First-principles data

compound, space group, system, theory, remark, surface energy [J/m²]
TiTaB3, Cmcm, "(0 0 1) slab, 9.2 Å slab", optB88-vdW, doubtful: it includes the strain energy of another functional's geometry, 3.87
Al2SiTe, I-42d, "(110) surface, 6.3 Å film", r2SCAN+SOC, doubtful: it includes the strain energy of another functional's geometry, 0.77
Ag5Se4, I4/m, "(101) surface, 11.8 Å film", HSE06, doubtful: it includes the strain energy of another functional's geometry, 0.05
Y3Ni, Pnma, "(110) surface, 8.3 Å film", PBEsol, -, 1.25
ordered FrBr0.4I0.6, C2/m, "(1 1 0) slab, 5.1 Å slab", HSE06, -, 0.15
UWC2, Pnma, "(0 0 1) slab, 16.5 Å slab", SG4, doubtful: it includes the strain energy of another functional's geometry, 3.50
FeCo3, I4/mmm, "(100) surface, 5.2 Å film", PBEsol, -, 2.92
VPt4, I4/m, "(110) surface, 13.0 Å film", AM05, doubtful: it includes the strain energy of another functional's geometry, 2.73
Ag2V3S6Te, P-62m, "(10-10) slab, 14.1 Å slab", LDA, doubtful: it includes the strain energy of another functional's geometry, 1.25
LiCaAs, Pnma, "(0 0 1) slab, 3.9 Å slab", PBEsol, -, 0.79
DyCuSn, P63mc, "(11-20) slab, 4.5 Å slab", PET-OMat-S (machine-learned potential), -, 1.11
MnFeNiGa, F-43m, "(1 1 0) slab, 8.0 Å slab", HSE06, doubtful: it includes the strain energy of another functional's geometry, 0.80
Ga6P2As3Sb, Cm, "(0 1 0) slab, 17.9 Å slab", LDA, doubtful: it includes the strain energy of another functional's geometry, 0.75
LaYCo2, Amm2, "(0 1 0) slab, 6.0 Å slab", optB86b-vdW, doubtful: it includes the strain energy of another functional's geometry, 1.55
TaMn, Pm-3m, "(110) surface, 12.8 Å film", optB88-vdW, doubtful: it includes the strain energy of another functional's geometry, 3.19
ordered Ba0.5Sr0.5Se0.5Te0.5, R3m, "(11-20) slab, 7.0 Å slab", PET-OMAD-S (machine-learned potential), -, 0.62
Bi3SbTe6, P21/m, "(010) surface, 4.3 Å film", HSE06, doubtful: it includes the strain energy of another functional's geometry, 0.15
Hf3TiIn, Cmcm, "(0 0 1) slab, 8.7 Å slab", r2SCAN, -, 1.74
RaAgPoF, P4/nmm, "(1 0 0) slab, 9.4 Å slab", PBEsol, -, 0.33
Sc4PtCu2Ga, R-3m, "(10-10) slab, 5.3 Å slab", r2SCAN+SOC, doubtful: it includes the strain energy of another functional's geometry, 1.56
CrIr2Pd, R-3m, "(11-20) slab, 13.4 Å slab", r2SCAN, -, 2.66
Hf2TaMoSi2, Pmn21, "(100) surface, 5.3 Å film", PET-OMAD-S (machine-learned potential), -, 2.76
Ti2NbMoC4, R-3m, "(11-20) slab, 4.6 Å slab", LDA, doubtful: it includes the strain energy of another functional's geometry, 3.85
YWC2, Pnma, "(1 1 0) slab, 4.3 Å slab", HSE06, doubtful: it includes the strain energy of another functional's geometry, 2.18